First-principles data

Compound, Space group, System, experiment, Functional, Remark, Result
NaZnMoO4(OH), Pnma, -, "density = 3.965 g/cm³ (single crystal, calculated from lattice parameters, X-ray)", r2SCAN+rVV10, -, density 4.06 g/cm3; E_hull (compound itself excluded from the hull) -1 meV atom⁻¹; atomization energy per atom 4.74 eV atom⁻¹
Mg2HgAs2, I41/acd, -, -, hybrid DFT (HSE06), -, calculated VBM–CBM gap 0.74 eV
Si8H3Br3, P63, -, -, DFT (r2SCAN), without LO-TO splitting, top zone-centre optical mode 2244 cm-1
Zn2AuAlTe4, I-42m, -, -, r2SCAN+rVV10, -, formation energy -0.42 eV atom⁻¹
BeAlB, F-43m, (331) surface, -, DFT (r2SCAN), -, E_surf 1.87 J/m2
ZnGa2SiAs4, I-42m, -, -, hybrid DFT (HSE06), -, calculated VBM–CBM gap 1.68 eV
Cs2SrPdF6, Fm-3m, -, -, "a learned potential, quasi-harmonic to first order, on a structure that the potential relaxed and DFT didn't", -, thermal expansion coefficient along the c axis at 300 K from a machine-learned potential 12.4 ppm/K
FeAl3N4, P-43m, (210) slab, -, DFT (r2SCAN), -, E_surf 3.14 J/m2